Simulation summary

[DFT (r2SCAN)] amorphous oxide of In and Ga in the atomic ratio 1:5, 12 O atoms (those within 4 Å of the defect) at an O vacancy (charge +2; the missing O was bonded to 1 In and 2 Ga; nearest metals Ga at 2.1 Å, Ga at 2.3 Å, In at 2.4 Å, Ga at 3.1 Å and Ga at 3.2 Å) (remark: not checked against measurements; a learned potential made the glass; includes a lasting rearrangement of the glass; without the cell's charged background, about 0.2 eV higher per unit of positive charge): average O 1s XPS binding-energy shift (initial-state approximation, referenced to the same atoms without the defect) = 0.11 eV
[DFT (r2SCAN)] amorphous multicomponent oxide with In, Ga and Zn cations in a mole ratio of 3:2:1, 17 O atoms (those within 4 Å of the defect) at an O vacancy holding two H (charge 0; as two H on metals; the missing O was bonded to 3 In and 1 Ga; nearest metals In at 2.1 Å, Ga at 2.2 Å, In at 2.4 Å, In at 2.4 Å and Ga at 3.7 Å) (remark: not checked against measurements; a learned potential made the glass): average O 1s XPS binding-energy shift (initial-state approximation, referenced to the same atoms without the defect) = -0.13 eV
[DFT (r2SCAN)] amorphous multicomponent oxide with In, Ga and Zn cations in a mole ratio of 10:1:1, 11 non-hydroxyl O atoms (those within 4 Å of the defect) at interstitial H (charge +1; as a hydroxyl; nearest metals Zn at 2.5 Å, In at 2.7 Å, In at 2.8 Å, In at 2.8 Å and In at 3.4 Å) (remark: not checked against measurements; a learned potential made the glass; without the cell's charged background, about 0.2 eV higher per unit of positive charge): average O 1s XPS binding-energy shift (initial-state approximation, referenced to the same atoms without the defect) = 0.04 eV
[DFT (r2SCAN)] amorphous multicomponent oxide with In, Ga and Zn cations in a mole ratio of 1:4:1, 14 O atoms (those within 4 Å of the defect) at an O vacancy holding one H (charge +1; as H on metal; the missing O was bonded to 2 Ga and 1 Zn; nearest metals Ga at 1.9 Å, Ga at 1.9 Å, Zn at 2.3 Å, Zn at 3.6 Å and Zn at 3.7 Å) (remark: not checked against measurements; a learned potential made the glass; without the cell's charged background, about 0.2 eV higher per unit of positive charge): average O 1s XPS binding-energy shift (initial-state approximation, referenced to the same atoms without the defect) = 0.15 eV
[DFT (r2SCAN)] amorphous oxide of In and Zn in the atomic ratio 2:1, 12 O atoms (those within 4 Å of the defect) at an O vacancy holding one H (charge -1; as H on metal; the missing O was bonded to 3 In; nearest metals In at 1.8 Å, In at 2.0 Å, In at 3.0 Å, In at 3.5 Å and Zn at 3.5 Å) (remark: not checked against measurements; a learned potential made the glass; it may ionize in a larger cell; metals trap two of the electrons, and in HSE06 such forms are almost never as stable as charge +1; includes a lasting rearrangement of the glass; without the cell's charged background, about 0.2 eV higher per unit of positive charge): average O 1s XPS binding-energy shift (initial-state approximation, referenced to the same atoms without the defect) = -0.22 eV
[DFT (r2SCAN)] amorphous In2O3, 13 O atoms (those within 4 Å of the defect) at interstitial H (charge -1; as H on metal; nearest metals In at 2.1 Å, In at 2.2 Å, In at 2.4 Å, In at 2.5 Å and In at 3.2 Å) (remark: not checked against measurements; a learned potential made the glass; usually not the lowest form at this charge; includes a lasting rearrangement of the glass; without the cell's charged background, about 0.2 eV higher per unit of positive charge): average O 1s XPS binding-energy shift (initial-state approximation, referenced to the same atoms without the defect) = -0.08 eV
[DFT (r2SCAN)] amorphous multicomponent oxide with In, Ga and Zn cations in a mole ratio of 1:2:1, 10 non-hydroxyl O atoms (those within 4 Å of the defect) at interstitial H (charge -1; as a hydroxyl; nearest metals Zn at 2.3 Å, Zn at 2.4 Å, Zn at 2.6 Å, Ga at 2.8 Å and Ga at 3.5 Å) (remark: not checked against measurements; a learned potential made the glass; metals trap two of the electrons, and in HSE06 such forms are almost never as stable as charge +1; includes a lasting rearrangement of the glass; without the cell's charged background, about 0.2 eV higher per unit of positive charge): average O 1s XPS binding-energy shift (initial-state approximation, referenced to the same atoms without the defect) = -0.08 eV
[DFT (r2SCAN)] amorphous multicomponent oxide with In, Ga and Zn cations in a mole ratio of 5:1:3, 13 non-hydroxyl O atoms (those within 4 Å of the defect) at interstitial H (charge -1; as a hydroxyl; nearest metals Zn at 2.6 Å, Zn at 2.6 Å, In at 2.6 Å, In at 2.6 Å and Ga at 2.7 Å) (remark: not checked against measurements; a learned potential made the glass; metals trap two of the electrons, and in HSE06 such forms are almost never as stable as charge +1; includes a lasting rearrangement of the glass; without the cell's charged background, about 0.2 eV higher per unit of positive charge): average O 1s XPS binding-energy shift (initial-state approximation, referenced to the same atoms without the defect) = -0.09 eV
[DFT (r2SCAN)] amorphous oxide of In and Ga in the atomic ratio 3:1, 13 O atoms (those within 4 Å of the defect) at an O vacancy holding one H (charge +1; as H on metal; the missing O was bonded to 4 In; nearest metals In at 1.9 Å, In at 2.3 Å, In at 2.6 Å, In at 2.8 Å and In at 3.3 Å) (remark: not checked against measurements; a learned potential made the glass; without the cell's charged background, about 0.2 eV higher per unit of positive charge): average O 1s XPS binding-energy shift (initial-state approximation, referenced to the same atoms without the defect) = 0.08 eV
[DFT (r2SCAN)] amorphous oxide of Ga and Zn in the atomic ratio 5:1, 14 non-hydroxyl O atoms (those within 4 Å of the defect) at interstitial H (charge -1; as a hydroxyl; nearest metals Ga at 2.3 Å, Ga at 2.4 Å, Ga at 2.6 Å, Ga at 2.7 Å and Zn at 3.1 Å) (remark: not checked against measurements; a learned potential made the glass; metals trap two of the electrons; without the cell's charged background, about 0.2 eV higher per unit of positive charge): average O 1s XPS binding-energy shift (initial-state approximation, referenced to the same atoms without the defect) = -0.03 eV
[DFT (r2SCAN)] amorphous oxide of In and Zn in the atomic ratio 1:2, 84 O atoms, defect-free, quenched sample 7 (remark: not checked against measurements; a learned potential made the glass): O 1s XPS binding energy shift from the all-O average (initial-state approximation, mean of the 7 sites coordinated to 4 Zn) = -0.01 eV
[DFT (r2SCAN)] amorphous oxide of In and Zn in the atomic ratio 1:3, 11 non-hydroxyl O atoms (those within 4 Å of the defect) at interstitial H (charge +1; as a hydroxyl; nearest metals Zn at 2.4 Å, In at 2.5 Å, Zn at 2.5 Å, In at 2.6 Å and Zn at 3.0 Å) (remark: not checked against measurements; a learned potential made the glass; without the cell's charged background, about 0.2 eV higher per unit of positive charge): average O 1s XPS binding-energy shift (initial-state approximation, referenced to the same atoms without the defect) = 0.04 eV
[DFT (r2SCAN)] amorphous oxide of Ga and Zn in the atomic ratio 2:1, 13 O atoms (those within 4 Å of the defect) at an O vacancy holding one H (charge +1; as H on metal; the missing O was bonded to 2 Ga and 1 Zn; nearest metals Ga at 1.7 Å, Zn at 3.0 Å, Ga at 3.0 Å, Ga at 3.2 Å and Ga at 3.5 Å) (remark: not checked against measurements; a learned potential made the glass; includes a lasting rearrangement of the glass; without the cell's charged background, about 0.2 eV higher per unit of positive charge): average O 1s XPS binding-energy shift (initial-state approximation, referenced to the same atoms without the defect) = 0.20 eV
[DFT (r2SCAN)] amorphous oxide of Ga and Zn in the atomic ratio 1:2, 84 O atoms, defect-free, quenched sample 6 (remark: not checked against measurements; a learned potential made the glass): site-averaged O 1s binding energy shift ΔE_B without final-state effects for the 14 atoms with a first coordination shell of 2 Ga and 1 Zn, relative to the overall O average = 0.18 eV, site-averaged O 1s binding energy shift ΔE_B without final-state effects for the 7 atoms with a first coordination shell of 2 Ga and 2 Zn, relative to the overall O average = 0.15 eV, site-averaged O 1s binding energy shift ΔE_B without final-state effects for the 26 atoms with a first coordination shell of 1 Ga and 2 Zn, relative to the overall O average = -0.28 eV, site-averaged O 1s binding energy shift ΔE_B without final-state effects for the 23 atoms with a first coordination shell of 1 Ga and 3 Zn, relative to the overall O average = 0.21 eV, O 1s XPS binding energy shift from the all-O average (initial-state approximation, mean of the 10 sites coordinated to 4 Zn) = -0.21 eV
[DFT (r2SCAN)] amorphous multicomponent oxide with In, Ga and Zn cations in a mole ratio of 1:1:4, 13 O atoms (those within 4 Å of the defect) at an O vacancy (charge +2; the missing O was bonded to 4 Zn; nearest metals Zn at 1.9 Å, Zn at 2.0 Å, Zn at 2.2 Å, Zn at 2.5 Å and Zn at 3.4 Å) (remark: not checked against measurements; a learned potential made the glass; includes a lasting rearrangement of the glass; without the cell's charged background, about 0.2 eV higher per unit of positive charge): average O 1s XPS binding-energy shift (initial-state approximation, referenced to the same atoms without the defect) = 0.27 eV
[DFT (r2SCAN)] amorphous In-Ga-Zn oxide (In:Ga:Zn = 2:1:3), 16 O atoms (those within 4 Å of the defect) at an O vacancy with one H 2.2 Å away (charge -1; as H on metal; the missing O was bonded to 1 Ga and 2 Zn; the metals nearest to the vacant site are In at 1.6 Å, In at 1.8 Å, Ga at 2.5 Å, Zn at 2.6 Å and Zn at 3.2 Å) (remark: not checked against measurements; a learned potential made the glass; the structure isn't a minimum in HSE06; metals trap two of the electrons, and in HSE06 such forms are almost never as stable as charge +1; includes a lasting rearrangement of the glass; without the cell's charged background, about 0.2 eV higher per unit of positive charge): average O 1s XPS binding-energy shift (initial-state approximation, referenced to the same atoms without the defect) = 0.06 eV